Simulation summary

Compound & Space group & Functional & Remark & Result \\
\hline
RbAlCl$_{4}$ & Fddd, No. 70 & r2SCAN+rVV10 & - & net moment 0.00 μB/atom \\
NaMgSb & Pnma, No. 62 & r2SCAN+rVV10 & - & density 3.60 g/cm³; energy above competing phases -122 meV/atom; cohesive energy 2.56 eV/atom \\
ScMgGe & Pnma, No. 62 & DFT (r2SCAN) & - & net moment 0.14 μB/atom \\
Tb$_{2}$Mo$_{2}$C$_{3}$ & C2/m, No. 12 & DFT (r2SCAN) & 4f moments left out & net moment 0.00 μB/atom \\
YAu$_{2}$Cd & Fm-3m, No. 225 & anisotropic Eliashberg theory in PBEsol & - & superconducting temperature by anisotropic Eliashberg theory 1.9 K \\
AgCuGa$_{2}$Se$_{4}$ & I-4, No. 82 & DFT (r2SCAN) & - & net moment 0.00 μB/atom \\
Ca$_{2}$TiSnO$_{6}$ & P2$_{1}$/c, No. 14 & DFT (r2SCAN) & - & energy of formation -2.96 eV/atom \\
CaPd$_{3}$C & Pm-3m, No. 221 & DFT (r2SCAN) & - & volume 15.3 Å³/atom \\
Mg$_{2}$GeO$_{4}$ & Fd-3m, No. 227 & DFT (r2SCAN) & - & density-of-states mass of the electrons 0.35 mₑ; electron mass in the lightest direction 0.36 mₑ; electron mass in the heaviest direction 0.36 mₑ; electrons' distance to the next band at their edge 1.49 eV; density-of-states mass of the holes 8.12 mₑ; hole mass in the lightest direction 2.53 mₑ \\
GaRhO$_{3}$ & P6$_{3}$/mmc, No. 194 & DFT (r2SCAN) & - & electronic permittivity by r2SCAN 6.23 \\
Pb$_{2}$InNbO$_{6}$ & Cm, No. 8 & a calculation of effective masses (r2SCAN on HSE06's structure, without spin-orbit coupling) & - & hole mass in the lightest direction 0.51 mₑ; hole mass in the heaviest direction 1.72 mₑ; holes' distance to the next band at their edge 0.17 eV; electrons' least distance to the next band, among the states near their edge 0.62 eV; holes' least distance to the next band, among the states near their edge 0.11 eV \\
B1 InAs & - & linear response in PBEsol & - & electron-phonon coupling λ 0.93 \\